Computed values

Formula	Symmetry	experimental value	Functional	Result
cubic Mg3NF3	No. 221	density = 3.18 g/cm³ (cubic, X-ray density, powder X-ray diffraction)	r²SCAN	density 3.21 g/cm³; cohesive energy 4.61 eV/atom
orthorhombic NaBaRh4As4	No. 65	-	r2SCAN+rVV10	density 7.14 g/cm³; energy above competing phases -9 meV/atom; cohesive energy 4.66 eV/atom; states at Fermi level 0.36 per eV per atom
orthorhombic Au2Cd	No. 71	-	r²SCAN	density 15.31 g/cm³; energy above competing phases 13 meV/atom; cohesive energy 2.80 eV/atom; states at Fermi level 0.28 per eV per atom
orthorhombic LiCa2Si3	No. 69	-	r²SCAN	density 2.23 g/cm³; energy above competing phases 28 meV/atom; cohesive energy 3.78 eV/atom; states at Fermi level 0.20 per eV per atom
trigonal Cs2ThCl6	No. 164	-	r2SCAN+rVV10	density 4.01 g/cm³; energy above competing phases -80 meV/atom; cohesive energy 4.31 eV/atom
trigonal CdSb7As	No. 156	-	PBEsol	density 6.92 g/cm³; states at Fermi level 0.31 per eV per atom
trigonal Li2PdAt6	No. 162	-	r2SCAN+rVV10	density 7.32 g/cm³; energy above competing phases 40 meV/atom
cubic Y3S4	No. 221	-	r²SCAN	density 3.97 g/cm³; energy above competing phases 93 meV/atom; cohesive energy 5.75 eV/atom; states at Fermi level 0.20 per eV per atom